[rev-vdW-DF2//r2SCAN+rVV10] bare (100) facet of NiO, etch step CH2F2(g) → CH2F (on 1 Ni and 1 O) + F (on 1 Ni) (CH2F2 breaking its C-F bond), surface area of 1.38 nm² per cell (remark: not checked against measurements; no Hubbard U): adsorption energy before reaction (negative if bound) = -0.30 eV, reaction energy (from the separated reactants to the product) = -0.27 eV